DFT results

Formula, Symmetry, Functional, Incompressibility [GPa]
Hf4SnC2As, "P-6m2, hexagonal", MACE-MPA-0 (machine-learned potential), 161
YZn3Al2, "P6/mmm, hexagonal", HSE, 70
FePt5, "Cmmm, orthorhombic", PET-OMat-S (machine-learned potential), 175
ordered Si0.75Ge0.25O2, "C2, monoclinic", GGA-PBEsol, 14